DFT results

ScIr2Ga (space group Fm-3m, cubic)
functional: r²SCAN
average volume per atom: 15.1 Å3/atom

Al3Se2S (space group C2/m, monoclinic), C2/m-ordered
functional: r²SCAN
D_calc: 3.929 g cm⁻³
mean nearest-neighbor separation: 2.626 angstrom
lattice parameter a: 6.580 angstrom
b lattice parameter: 11.31 angstrom
unit-cell edge length c: 6.515 angstrom
lattice angle β of the conventional cell: 109.1 degrees

Au3NbTe4 (space group Imm2, orthorhombic)
functional: r²SCAN
formation enthalpy: -0.15 eV/atom

Cu6TaVTe8 (space group P-4m2), +2% biaxial strain in the (110) plane
functional: MACE-MPA-0 (machine-learned potential)
average volume per atom: 27.8 Å3/atom

Mn8Cr (space group I4/mmm, tetragonal)
functional: DFT-LDA
mean density of states in a window of roughly ±0.2 eV centred on E_F: 1.890 states/eV per atom
electron spin polarization in an energy window around E_F: 15.41 %
maximum atom-resolved spin moment: 0.481 μ_B

ScPbIO6 (space group P312, trigonal)
functional: MS-B86bl
formation enthalpy: -1.35 eV/atom

Fe2Pt (space group Fd-3m), spins up-up-down-down
functional: GGA-PBEsol
mean nearest-neighbor separation: 2.489 angstrom

Mo2AlCo5 (space group Amm2, orthorhombic)
functional: GGA-PBEsol
D_calc: 9.208 g cm⁻³
mean nearest-neighbor separation: 2.453 angstrom
lattice parameter a: 4.100 angstrom
b lattice parameter: 5.163 angstrom
unit-cell edge length c: 8.749 angstrom
avg. NN distance at the Al site (12 neighbors): 2.549 angstrom

HfMn2Ga5 (space group I4/mmm), spins ferromagnetic
functional: rVV10
calculated VBM–CBM gap: 0.00 eV

Hf4GaS8 (space group F-43m)
functional: r²SCAN
calculated VBM–CBM gap: 0.00 eV

Hf4NbCrN6 (space group Amm2)
functional: HSE
calculated VBM–CBM gap: 0.00 eV

C8H20AsLiO4 (space group C2/c, monoclinic), under an applied pressure of 3 GPa
functional: r2SCAN+D3(BJ)
longest C bond length in the first coordination shell: 1.099 angstrom
volume change: -16.41 %